Calculated properties

YSc2Ag (Immm) by DFT (r2SCAN) => bare conduction-electron plasma energy Ep 3.02 eV, lowest principal unscreened plasma frequency 2.57 eV, energy of the lowest-lying plasmon 11.93 eV, localized surface plasmon resonance quality factor −ε1/ε2 at 633 nm 0.05, fraction of incident sunlight absorbed by an opaque specimen 43 %, light transmittance τv of a 10 nm layer 33 %
CoPd2Al3 (P4/mmm) by DFT (r2SCAN) => bare conduction-electron plasma energy Ep 5.91 eV, lowest principal unscreened plasma frequency 3.22 eV, energy of the lowest-lying plasmon 18.34 eV, localized surface plasmon resonance quality factor −ε1/ε2 at 633 nm 0.66, fraction of incident sunlight absorbed by an opaque specimen 35 %, light transmittance τv of a 10 nm layer 55 %
Co4EuLiP4 (P4/mmm, No. 123) by DFT (r2SCAN) => bare conduction-electron plasma energy Ep 3.63 eV, lowest principal unscreened plasma frequency 3.16 eV, energy of the lowest-lying plasmon 18.39 eV, localized surface plasmon resonance quality factor −ε1/ε2 at 633 nm 0.06, fraction of incident sunlight absorbed by an opaque specimen 46 %, light transmittance τv of a 10 nm layer 33 %
ZrPdPtAu (I-4m2) by DFT (r2SCAN) => bare conduction-electron plasma energy Ep 4.55 eV, lowest principal unscreened plasma frequency 4.37 eV, energy of the lowest-lying plasmon 11.65 eV, interband transition threshold 0.70 eV, fraction of incident sunlight absorbed by an opaque specimen 49 %, light transmittance τv of a 10 nm layer 19 %
LaMg3Ir2 (C2/m) by DFT (r2SCAN) => bare conduction-electron plasma energy Ep 2.89 eV, lowest principal unscreened plasma frequency 2.47 eV, energy of the lowest-lying plasmon 11.61 eV, localized surface plasmon resonance quality factor −ε1/ε2 at 633 nm 0.13, fraction of incident sunlight absorbed by an opaque specimen 40 %, light transmittance τv of a 10 nm layer 23 %
AgTe2Se (I4mm) by r2SCAN+rVV10 => bare conduction-electron plasma energy Ep 5.52 eV, lowest principal unscreened plasma frequency 2.74 eV, energy of the lowest-lying plasmon 16.49 eV, localized surface plasmon resonance quality factor −ε1/ε2 at 633 nm 0.26, fraction of incident sunlight absorbed by an opaque specimen 23 %, light transmittance τv of a 10 nm layer 16 %
Ag2Ni4Si7 (C2/m, No. 12) by DFT (r2SCAN) => bare conduction-electron plasma energy Ep 4.02 eV, lowest principal unscreened plasma frequency 2.52 eV, energy of the lowest-lying plasmon 18.34 eV, fraction of incident sunlight absorbed by an opaque specimen 44 %, light transmittance τv of a 10 nm layer 22 %, width of the photon-energy range with hyperbolic dispersion 0.23 eV
La3SeS2 (Immm, No. 71) by r2SCAN+rVV10 => bare conduction-electron plasma energy Ep 5.38 eV, lowest principal unscreened plasma frequency 4.99 eV, energy of the lowest-lying plasmon 11.70 eV, localized surface plasmon resonance quality factor −ε1/ε2 at 633 nm 1.3, fraction of incident sunlight absorbed by an opaque specimen 39 %, light transmittance τv of a 10 nm layer 76 %